With r2SCAN, we obtain for a boron substitutional on nitrogen in Ba2RhBiN (P4/mmm, no. 123) (1-in-6 replacement) an electronic DOS in a window of about ±0.4 eV centered on the Fermi energy of 0.487 states/eV per atom.

Calculations on LiMg3W2Pd18 (I4mm) with HSE06 yield an electronic DOS in a window of about ±0.4 eV centered on the Fermi energy of 0.426 states/eV per atom and an enthalpy of mixing ΔH_mix from the P4/mmm end members Mg2WPd9 and Li2WPd9 of 2.471 meV/atom.

Calculations on a sodium substitutional on cadmium in B1 CdO (Na doping level: 3.7%) with v2-sregTM yield an electronic DOS in a window of about ±0.4 eV centered on the Fermi energy of 0.407 states/eV per atom.

Calculations on LuCo3B2 (P6/mmm, no. 191) with r2SCAN+rVV10 yield an electronic DOS in a window of about ±0.4 eV centered on the Fermi energy of 0.561 states/eV per atom.

With LDA, we obtain for a boron substitutional on carbon (site 2 of 2) in Si7C (Cm, no. 8) (1-in-4 replacement) an electronic DOS in a window of about ±0.4 eV centered on the Fermi energy of 0.106 states/eV per atom.

With r2SCAN, we obtain for Sr2MgPt2Sn3 (Cm, no. 8) an electronic DOS in a window of about ±0.4 eV centered on the Fermi energy of 0.357 states/eV per atom.

Calculations on neutral nitrogen at an interstitial site in LaRuPd2Al4 (R-3m, no. 166) (32-site supercell) with r2SCAN yield an electronic DOS in a window of about ±0.4 eV centered on the Fermi energy of 0.351 states/eV per atom.

Calculations on Y2PtZn3 (Pmm2, no. 25) with HISS yield an electronic DOS in a window of about ±0.4 eV centered on the Fermi energy of 0.490 states/eV per atom.

Calculations on Sr4YSe5 (I4/m, no. 87) with optB88-vdW yield an electronic DOS in a window of about ±0.4 eV centered on the Fermi energy of 0.273 states/eV per atom.

With r2SCAN, we obtain for Zr2TiGaC (Cmcm) an electronic DOS in a window of about ±0.4 eV centered on the Fermi energy of 0.699 states/eV per atom and an enthalpy of mixing ΔH_mix from the Cmcm end members Ti3GaC and Zr3GaC of 46.94 meV/atom.

Calculations on V substituting for W (next to 1 S and 5 Se) in TaW3S3Se5 (P1) (1 in 6) with rVV10 yield an electronic DOS in a window of about ±0.4 eV centered on the Fermi energy of 0.472 states/eV per atom.

With HSE06, we obtain for Sr2PdNi3As4 (P-4m2, no. 115) an electronic DOS in a window of about ±0.4 eV centered on the Fermi energy of 0.433 states/eV per atom.